amorphous Si3N4 with 4.3 NH2 and 4.3 NH per nm², RuO4 adsorbed on a full inhibitor layer of benzenethiol (bound by PhSH + NH2* → C6H5S* + NH3; 3.4 per nm²), 1.16 nm² cell | transition-state theory on HSE06-D3(BJ)//r2SCAN+rVV10 (remark: not checked against measurements; one patch of a glass that a learned potential made; the slab has a lower form; with estimated vibrations) | Arrhenius parameter E$_a$ of molecular desorption at 250 °C 0.25 eV | decadic logarithm of the molecular desorption rate constant in s⁻¹ at 150 °C 12.4 | decadic logarithm of the molecular desorption rate constant in s⁻¹ at 250 °C 13.0
In at the Σ5 (210)[001] symmetric tilt grain boundary in bcc Mo, substituting on the most open Mo site, one solute atom per 0.89 nm² | DFT-r2SCAN (remark: this method missed its lab check) | E$_{seg}$ relative to a substitutional site in bulk Mo (negative if bound) -1.12 eV